Calculated properties

compound	space group	functional	result
CoNiPt2	P2/m, monoclinic	HSE12	v_L (polycrystal) 4.727 km s⁻¹; transverse acoustic velocity v_T in polycrystalline form 2.597 km s⁻¹; θ_D^el 359.7 K
Mo4ScTi	F-43m, cubic	optB88-vdW	mean atomic volume 17 Å³ per atom